Within r2SCAN-D4//ωB97X-D3(BJ), gaseous AlCl(NMe2)2 (name: chlorobis(dimethylamido)aluminium) (remark: this method's mean absolute error is over its lab check's limit) is found to have an ionization energy without geometry relaxation of 7.58 eV.
An ordered monolayer of the alkene C6H12 (Si-H* + R-CH=CH2 → Si-CH2CH2R*, R = butyl) on Si(111):H (1 H per topmost Si) (Γ = 3.13 molecules nm⁻², 2/cell) was studied in rev-vdW-DF2 (remark: this kind of calculation missed its lab check), where its d_SAM (top uncoated-surface atom to top adsorbate atom, excl. H) equals 6.3 angstrom.